singly coordinated O bonded to one Si near the a-SiO2/monolayer MoS2 interface, 1.1 Å into the amorphous SiO2 from interface 2, total charge 0, reaction: O-H + H′2 → O-H′ + HH′ by r2SCAN+rVV10 + harmonic transition-state theory (remark: one path at one site in one model; only H's modes are counted; no tunnelling; the same calculation in HSE06 missed its lab check) → hydrogen-to-deuterium isotope effect on the forward reaction rate at 125 °C 2.8, hydrogen-to-deuterium isotope effect on the forward reaction rate at 400 °C 2.4, reverse H/D kinetic isotope effect at 125 °C 2.8, reverse H/D kinetic isotope effect at 400 °C 2.4
oxygen vacancy near the a-Al2O3/a-InGa3Zn2O8 interface, 2.3 Å into the amorphous InGa3Zn2O8 from interface 2, total charge 0, reaction: the O vacancy + H2 → 2 H on its cations by r2SCAN + harmonic transition-state theory (remark: one path at one site in one model; only one step of a longer route, starting from an intermediate; only H's modes are counted; no tunnelling; not checked against measurements) → hydrogen-to-deuterium isotope effect on the forward reaction rate at 125 °C 2.1, hydrogen-to-deuterium isotope effect on the forward reaction rate at 400 °C 1.8, reverse H/D kinetic isotope effect at 125 °C 1.2, reverse H/D kinetic isotope effect at 400 °C 1.2